Simulation summary

- Ni5In3Sn2 [Cmcm], (110) surface, 7.9 Å film: r2SCAN+rVV10 (remark: doubtful: it includes the strain energy of another functional's geometry) surface energy σ 1.63 J/m2
- LaRh$_4$Sn$_6$ (001) surface [I-42m], 14.4 Å thick film: rVV10 (remark: doubtful: it includes the strain energy of another functional's geometry) surface energy σ 1.04 J/m2
- Ba2Ag [Pnma], (010) surface, 9.5 Å film: PET-MAD-S 1.6 (machine-learned potential) surface energy σ 0.44 J/m2
- CaAl$_2$O$_4$ (010) surface [P2$_1$/m], 3.8 Å thick film: PET-OMat-S (machine-learned potential) surface energy σ 0.84 J/m2
- Ag2ZnGeS4 [Pmn21], (010) surface, 13.9 Å film: HSE03 (remark: doubtful: it includes the strain energy of another functional's geometry) surface energy σ 0.18 J/m2
- half-Heusler ZrNiBi (110) surface, 11.0 Å thick film: PBEsol surface energy σ 1.00 J/m2
- Pd$_2$NiAu$_3$Sn$_6$ (110) surface [C2/m], 8.1 Å thick film: r²SCAN surface energy σ 0.93 J/m2
- Hf$_2$TiN$_2$ (001) surface [C2/m], 22.5 Å thick film: HSE06 (remark: doubtful: it includes the strain energy of another functional's geometry) surface energy σ 2.47 J/m2
- Tl$_4$ZrTe$_4$ (110) surface [C2/m], 12.1 Å thick film: LDA (remark: doubtful: it includes the strain energy of another functional's geometry) surface energy σ 0.38 J/m2
- IrCo$_5$Al$_6$ (010) surface [Cmmm], 18.2 Å thick film: r²SCAN surface energy σ 2.42 J/m2
- VIr$_2$Zn (110) surface [P4/mmm], 9.9 Å thick film: rev-vdW-DF2 (remark: doubtful: it includes the strain energy of another functional's geometry) surface energy σ 2.61 J/m2
- TaCrAlC (10-10) surface [P6$_3$mc], 10.3 Å thick film: PBEsol surface energy σ 3.12 J/m2